DFT results

Si dangling bond (backed by three N) with P in place of the Si near the interface of SiO2 on Si3N4 (model 2), 2.3 Å into the amorphous Si3N4 from interface 1 by hybrid DFT (HSE06) (remark: one site in one model; the glass itself may hold the carrier; this method missed its lab check) -> transition level above valence band of amorphous Si3N4 (+1/0) 0.11 eV